DFT results

monoclinic Mn2Na2S3 (C2/c); DFT-r2SCAN; elastic modulus c46: -0.1 GPa
Na2MnSnS4 (C2); DFT-HSE06; theoretical band gap: 2.47 eV; vs experimental value: NaSn0.5Mn0.5S2 (alloy, trigonal, R-3m): band gap 0.7 eV
hexagonal Ge4Rh6Sr (P-6m2); DFT-r2SCAN; electronic density of states at the Fermi level N(E_F): 0.38 per eV per atom
tetragonal CuGe4Ir3Sr2 (P-4m2); DFT-r2SCAN; interband ε_2 at 3 eV: 7.1; interband ε_2 at 5 eV: 5.4
monoclinic F3O2V2 (Cc); r²SCAN+U; atomic volume: 11.6 Å^3/atom
Ag2GeF8 (C2/m); r²SCAN+rVV10; closest Ge–F contact distance: 1.79 Å; closest Ag–F contact distance: 2.03 Å
hexagonal GaHf2 (P63/mmc); DFT-r2SCAN; unscreened intraband plasma energy: 4.18 eV; minimum unscreened plasma energy over polarizations: 3.46 eV; energy of the lowest-lying plasmon: 17.06 eV; absorptance averaged over the solar spectrum in the opaque limit: 47 %; visible light transmittance of a 10 nm film: 24 %; hyperbolic spectral bandwidth Δ(ħω): 0.00 eV
tetragonal Al2MgY2 (P4/mbm); DFT-r2SCAN; L*: 77; a* (CIELAB colour): 0.00; CIE b*: -1; chroma in the CIE L*a*b* colour space: 1